Computed values

Sc5Sb3 in Pnma, no. 62 / r²SCAN+rVV10 (remark: the magnetic order is undecided) / net magnetization 0.00 μ_B/atom